Simulation summary

With HSE06, we obtain for Li4MnTaO6 (C2) a calculated band gap E_g of 2.63 eV. With r²SCAN, we obtain for NbV2Ru3 (P4/mmm) a calculated band gap E_g of 0.00 eV. With HSE06, we obtain for BaTaSbO6 (P-31c) a calculated band gap E_g of 4.62 eV. Calculations on LiSn(NH2)3 (P21/c) with HSE06 yield a calculated band gap E_g of 3.72 eV. Calculations on CePm2PN5 (I4/mcm) with HSE06 (remark: 4f levels left out) yield a calculated band gap E_g of 1.03 eV. Calculations on Co6OF11 (P1) with r2SCAN+U yield a calculated band gap E_g of 1.60 eV. Calculations on Rb3SrCe2O6 (C2/m) with HSE06 yield a calculated band gap E_g of 0.57 eV. Calculations on Cs4CaSn3Br12 (Im-3m) with HSE06 yield a calculated band gap E_g of 1.93 eV. Calculations on Ba2MgAsP (Cmc21) with HSE06 yield a calculated band gap E_g of 1.41 eV. Calculations on tin ditelluride (Ibam) with HSE06 yield a calculated band gap E_g of 0.56 eV. Calculations on PtSbTe4 (P2/m) with r2SCAN+rVV10 yield a calculated band gap E_g of 0.00 eV. With HSE06, we obtain for CuCd2V2O8 (P-1) a calculated band gap E_g of 3.59 eV. Calculations on Li5NI2 (Immm) with HSE06 yield a calculated band gap E_g of 3.49 eV. With r²SCAN, we obtain for Sc6Rh5 (Immm) a calculated band gap E_g of 0.00 eV. Calculations on Cs3RbW2S8 (P-3m1) with HSE06 yield a calculated band gap E_g of 3.05 eV. With HSE06, we obtain for Ag2CuTaTe4 (P-42m) a calculated band gap E_g of 1.75 eV. Calculations on RbNiH3 (P6_3/mmc) with HSE06 yield a calculated band gap E_g of 2.93 eV. Calculations on C20H13N3S (P-1) with HSE06 yield a calculated band gap E_g of 3.17 eV. Calculations on CsMnIO6 (P312) with HSE06 yield a calculated band gap E_g of 4.08 eV. Calculations on MgSc2Br6 (C2/m) with HSE06 yield a calculated band gap E_g of 0.81 eV. Calculations on TiAg3Au12 (P4/mmm) with r²SCAN yield a calculated band gap E_g of 0.00 eV. Calculations on AgRhS2 (R-3m) with HSE06 yield a calculated band gap E_g of 1.64 eV. With r²SCAN, we obtain for MnRhIr2 (P4/mmm) a calculated band gap E_g of 0.00 eV. With HSE06, we obtain for FeGe4P4 (P1) a calculated band gap E_g of 1.69 eV.